- ZrO2(-111) (monoclinic, clean surface), ordered monolayer of the alcohol C8H18O (R-OH → RO* + H*, R = octyl, H* on a surface anion), 2.25 molecules per nm², 1 per cell: rev-vdW-DF2 (remark: this kind of calculation missed its lab check; such tilts were far too large) tilt of the tails from the surface normal 75 degrees